Computed values

| formula | space group | case | method | remark | result | lab value |
|---|---|---|---|---|---|---|
| Y2TaNbO8 | P2 | - | DFT (LDA) | doubtful: it includes the strain energy of another functional's geometry | formation energy -3.62 eV per atom | - |
| V4Pd | Fmmm | 4 GPa | DFT-r2SCAN | - | density of states within about 0.2 eV of the Fermi level 1.161 states/eV per atom | - |
| SrFe2O6 | P63/mcm | - | DFT-r2SCAN | not the ground state | volume 12.4 Å³ per atom | - |
| Re2O2BrCl3 | C2 | - | r2SCAN+rVV10 | - | density of states within about 0.2 eV of the Fermi level 0.383 states/eV per atom | - |
| LuBiK2F8 | P4/mmm | - | DFT-PBEsol | - | density 5.529 g/cm³; mean distance to the nearest neighbour 2.375 Å; lattice constant a 3.862 Å; lattice constant c 24.74 Å; mean distance from the Bi site to its 8 nearest neighbours 2.356 Å | - |
| HfTiS3Se | Cm | - | r2SCAN+D3(BJ) | - | formation energy -1.64 eV per atom | - |
| Pt6Cu3AlIn2 | C2/m | - | PET-OMat-S (machine-learned potential) | - | shear modulus (Hill average) 62.14 GPa; Young's modulus (Hill average) 166.5 GPa; Poisson's ratio (Hill average) 0.340; longitudinal speed of sound in a polycrystal 4.181 km/s; transverse speed of sound in a polycrystal 2.059 km/s; elastic Debye temperature 277.4 K | - |
| δ-vanadyl phosphate | - | - | DD-r2SCANH | - | computed band gap 4.57 eV | - |
| Mo2S3Te | - | nanosheet | DFT (LDA) | - | electron effective mass 0.60 electron masses | - |
| Ag13In3 | Amm2 | +2% uniaxial strain along [100] | BEEF-vdW | - | volume 19.5 Å³ per atom | - |
| CaZn2As2 | P4/nmm | in the unit cell of CaCu2As2 | DFT-r2SCAN | - | reflectance at 589 nm 55.51 %; refractive index at 589 nm 1.865; refractive index at 193 nm 1.134; extinction coefficient at 193 nm 2.272 | - |
| FePt6Pd | I4/mmm | - | DFT-r2SCAN | - | density of states within about 0.4 eV of the Fermi level 1.133 states/eV per atom; largest spin moment on one atom 3.519 μB | - |
| Rb6H4ClF | C2/m | - | DSH | - | computed band gap 6.25 eV | - |
| CdHgS2 | P21/m | - | r2SCAN+rVV10 | - | lattice constant a 6.269 Å; lattice constant b 3.997 Å; lattice constant c 7.799 Å; density 6.426 g/cm³; mean distance to the nearest neighbour 2.468 Å; β of the conventional cell 94.12 ° | - |
| CaLi | Pm-3m | - | HSE12s+SOC | - | bulk modulus 16 GPa | - |
| Co3RuNi4Si4 | Pm | - | SevenNet-l3i5 (machine-learned potential) | doubtful: it relaxed to a cell whose proportions differ from the given one's by over 8% | volume 11.4 Å³ per atom | - |
| CoNiAgSb4 | C2/m | - | AM05 | - | computed band gap 0.00 eV | - |
| C7H8O2Se | P-1 | - | DD-r2SCANH+SOC | - | computed smallest direct gap 5.024 eV | - |
| Sc5Ag4Zn | P4/mmm | - | DFT-HSE06 | - | volume 20.0 Å³ per atom | - |
| Cd4Mg3S2Se5 | R3m | - | PET-OMat-S (machine-learned potential) | - | volume 21.7 Å³ per atom | - |
| Fe4TiSi3 | P4/mmm | -2% biaxial strain in the (001) plane | PBEsol+DMFT | - | largest lasting moment of a d shell in the paramagnet 0.062 μB; largest instantaneous moment of a d shell 1.573 μB; mass enhancement of the quasiparticles 1.312 | - |
| AgCd2GaSe4 | Cm | (010)-plane biaxial strain: -1% | DFT-PBEsol | - | computed band gap 0.00 eV | unstrained AgCd2GaSe4 (phase not stated): band gap = 1.7 eV (293 K, approximate value) |
| CrO | P42/mmc | on the lattice of CuO | PBEsol+SOC | - | computed band gap 0.00 eV | - |
| Zr3HfCN3 | P4/mmm | - | PET-OMat-S (machine-learned potential) | without LO-TO splitting | highest zone-center phonon 548 cm⁻¹ | - |